At the PBE0-D3(BJ) level, the gas-phase reaction Ta(NtBu)I3 → Ta(NtBu)I2 + I shows a d_reactant(Ta-I), leaving ligand of 2.642 Å, a total Wiberg-Mayer bond index to the leaving ligand of 1.03, a relaxed force constant of the bond that breaks of 184 N/m, a total Bader charge of the departing ligand in the reactant complex of -0.48 e and an electronic bond dissociation energy without fragment relaxation of 391 kJ/mol.